Calculated properties

crystal & symmetry & theory & bulk modulus [GPa] \\
\hline
Ca1 Ru1 Si2 Zn1 & I-4m2 & HSE06 & 112 \\
Ge2 Se8 Si1 Sn1 & P-4 & MACE-MPA-0 (machine-learned potential) & 16 \\
Al1 Ca2 Ga3 Zn4 & C222 & r2SCAN & 65 \\
Bi3 Sb1 Si2 Zn2 & C2 & SevenNet-l3i5 (machine-learned potential) & 37 \\
Au1 Pt7 & Fm-3m & EAM (force field) & 267 \\
Nb2Mo5W & I4/mmm & HSE06 & 270 \\
Co1 Ni3 Sn1 Y1 & P2/m & PET-OMat-S (machine-learned potential) & 135 \\
Al1 C2 V3 & P6$_3$/mmc & PET-MAD-S 1.6 (machine-learned potential) & 180 \\
Al1 La2 Pb1 & Amm2 & HSE06 & 54 \\
Ca1 Ga2 Ge1 Pd1 & I4mm & HSE06 & 81 \\
Cd1 Pb1 Te2 & R-3m & PBEsol & 50 \\
Au1 Ba1 Ge1 Sr1 & R3m & PBEsol & 20 \\